Q: What does r2SCAN+rVV10 give for the reaction Si2Cl6 → SiCl3* + SiCl3* (dissociative adsorption; SiCl3 = trichlorosilyl) on adsorbate-free TiN(100) (1.16 nm² simulation cell)?
A: The Bader atomic charge Q(Ti) of the reacting atom in the transition-state structure is 1.83 e and the Bader atomic charge Q(N) of the reacting atom in the transition-state structure is -1.75 e.